DFT results

Within DFT-LDA, a sheet of Mg2Ga2S5 is found to have an IP of 5.67 eV.
A sheet of GaTeSiAs (two layers, turned 180°, Te over As) was studied in HSE06+D3 (remark: doubtful), where its IP equals 5.85 eV.
Within PBEsol+D3(BJ), a 2D sheet of SiS2 (two layers, parallel, S over S) is found to have an IP of 6.27 eV.
A 2D sheet of InGaSe2 (two layers, parallel, Se over Se) was studied in SCAN (remark: doubtful), where its IP equals 5.66 eV.